Simulation summary

O at the Σ3 [1-10] symmetric tilt grain boundary with (111) boundary plane in bcc Mo, at interstitial sites, 1.45 atoms nm⁻² of solute by DFT (r2SCAN) -> minimum O-Mo internuclear distance 2.12 angstrom, Bader partial charge on the O solute -1.25 e, GB expansion along the plane normal, referenced to the clean GB 0.08 angstrom